Calculated properties

GGA-PBEsol run on Ta (#229), substitutional P on the Ta site at the 1/2⟨111⟩ edge dislocation, slip vector 1/2⟨111⟩ on (110), line sense along ⟨112⟩, one defect per 8.0 Å of dislocation length (remark: the same calculation in r2SCAN missed its lab check) finished: binding energy to the dislocation (positive if they attract) = 1.47 eV
HSE06 on r2SCAN geometries run on GaAs (#216), substitutional Cr on the Ga site at the As-core 30° Shockley partial, Burgers vector 1/6⟨112⟩, line along ⟨110⟩, glide plane (111), core structure: glide set, with its core atoms paired along the line, one defect per 16.0 Å of line (remark: the same calculation in r2SCAN missed its lab check in Si; includes the potential of a charged line, which depends on the cell) finished: binding energy to the dislocation (positive if they attract, Fermi level 0.12 eV above the valence band) = 0.71 eV, binding energy to the dislocation (positive if they attract, Fermi level 0.93 eV above the valence band) = 1.14 eV
HSE06 on r2SCAN geometries run on GaN (#186), Ni substituting for Ga at a mixed (a+c) threading dislocation, Burgers vector b = 1/3⟨11-23⟩, ξ ∥ [0001], glide plane (1-100), most stable core structure found, defect spacing of 10.4 Å along the dislocation line (remark: the same calculation in r2SCAN missed its lab check in Si; may not be converged with the cell's size; the clean core glided as it trapped holes) finished: binding energy to the dislocation (positive if they attract, Fermi level 1 eV above the valence band) = 1.39 eV, binding energy to the dislocation (positive if they attract, Fermi level 2.79 eV above the valence band) = 1.42 eV
HSE06 on r2SCAN geometries run on Ge (#227), Sb_Ge at a Lomer edge dislocation, Burgers vector 1/2⟨110⟩, line along ⟨110⟩, glide plane (001), core structure: 5/7 ring, one defect per 16.1 Å of line (remark: the same calculation in r2SCAN missed its lab check in Si; an electronic state is unsure; the crystal between the cell's cores is strongly sheared) finished: binding energy to the dislocation (positive if they attract, charge +1) = 0.35 eV
GGA-PBEsol run on Rh (#225), substitutional Mn on the Rh site at the 1/2⟨110⟩ edge dislocation, slip vector 1/2⟨110⟩ on (111), line sense along ⟨112⟩, one defect per 9.3 Å of dislocation length (remark: the same calculation in r2SCAN missed its lab check in other metals) finished: binding energy to the dislocation (positive if they attract) = 0.22 eV
HSE06 on r2SCAN geometries run on InP (#216), In_P at the P core of the perfect 60° dislocation, Burgers vector 1/2⟨110⟩, line along ⟨110⟩, glide plane (111), core structure: glide set, with a 5/7 ring and a single period, one defect per 16.7 Å of line (remark: the same calculation in r2SCAN missed its lab check in Si; includes the potential of a charged line, which depends on the cell) finished: binding energy to the dislocation (positive if they attract, Fermi level 0.81 eV above the valence band) = 3.03 eV, binding energy to the dislocation (positive if they attract, Fermi level 1.2 eV above the valence band) = 2.26 eV
r2SCAN on PBEsol geometries run on Cu (#225), substitutional Bi on the Cu site at the 1/2⟨110⟩ edge dislocation, slip vector 1/2⟨110⟩ on (111), line sense along ⟨112⟩, one defect per 8.7 Å of dislocation length (remark: this method missed its lab check) finished: binding energy to the dislocation (positive if they attract) = 0.74 eV
r2SCAN on PBEsol geometries run on Al (#225), substitutional Y (Al site) at the 1/2⟨110⟩ dislocation of 60° character, slip vector 1/2⟨110⟩ on (111), line sense along ⟨110⟩, one defect per 8.5 Å of dislocation length (remark: this method missed its lab check) finished: binding energy to the dislocation (positive if they attract) = 0.97 eV
RPBE on PBEsol geometries run on W (#229), Ag solute substituting for W at the screw dislocation with Burgers vector 1/2⟨111⟩, b = 1/2⟨111⟩, line direction ⟨111⟩, defect spacing of 8.2 Å along the line (remark: the same calculation in r2SCAN missed its lab check) finished: binding energy to the dislocation (positive if they attract) = 0.97 eV
HSE06 on r2SCAN geometries run on Si (#227), lanthanum interstitial at the extrinsic Frank partial, Burgers vector 1/3⟨111⟩, line along ⟨110⟩, fault plane (111), core structure: 5/7 ring, with every atom fourfold, one defect per 15.4 Å of line (remark: the same calculation in r2SCAN missed its lab check) finished: binding energy to the dislocation (positive if they attract, Fermi level 0.19 eV above the valence band) = 3.64 eV, binding energy to the dislocation (positive if they attract, Fermi level 0.8 eV above the valence band) = 3.59 eV
r2SCAN on PBEsol geometries run on Ru (P63/mmc), P on Ru's site at the prismatic ⟨a⟩ edge dislocation, Burgers vector 1/3⟨11-20⟩, line along [0001], glide plane (1-100), one defect per 8.5 Å of line (remark: this method missed its lab check in other metals) finished: binding energy to the dislocation (positive if they attract) = 2.27 eV
HSE06 on r2SCAN geometries run on SiC (#186), V substituting for Si at the 30° Si-core basal Shockley partial, 4H polytype, Burgers vector 1/3⟨1-100⟩, line along ⟨11-20⟩, glide plane (0001), core structure: glide set, with its core atoms paired along the line, one defect per 12.3 Å of line (remark: the same calculation in r2SCAN missed its lab check in Si) finished: binding energy to the dislocation (positive if they attract, Fermi level 0.72 eV above the valence band) = 0.43 eV, binding energy to the dislocation (positive if they attract, Fermi level 2.96 eV above the valence band) = 0.70 eV
r2SCAN on PBEsol geometries run on Mo (#229), Si solute substituting for Mo at the screw dislocation with Burgers vector 1/2⟨111⟩, b = 1/2⟨111⟩, line direction ⟨111⟩, defect spacing of 8.1 Å along the line (remark: this method missed its lab check in other metals) finished: binding energy to the dislocation (positive if they attract) = 0.56 eV
RPBE run on Ni (#225), substitutional Mo on the Ni site at the 1/2⟨110⟩ edge dislocation, slip vector 1/2⟨110⟩ on (111), line sense along ⟨112⟩, one defect per 8.7 Å of dislocation length (remark: the same calculation in r2SCAN missed its lab check) finished: binding energy to the dislocation (positive if they attract) = 0.29 eV
RPBE on PBEsol geometries run on Ir (Fm-3m), Rh on Ir's site at the 1/2⟨110⟩ 60° dislocation, Burgers vector 1/2⟨110⟩, line along ⟨110⟩, glide plane (111), one defect per 8.1 Å of line (remark: the same calculation in r2SCAN missed its lab check in other metals) finished: binding energy to the dislocation (positive if they attract) = 0.09 eV
r2SCAN meta-GGA run on AlN (P63mc), Mg on Al's site at the threading mixed (a+c) dislocation, Burgers vector 1/3⟨11-23⟩, line along [0001], glide plane (1-100), lowest core structure found, one defect per 10.0 Å of line (remark: this method missed its lab check in Si; may not be converged with the cell's size) finished: binding energy to the dislocation (positive if they attract, Fermi level 0.9 eV above the valence band) = 2.12 eV, binding energy to the dislocation (positive if they attract, Fermi level 3.58 eV above the valence band) = 1.25 eV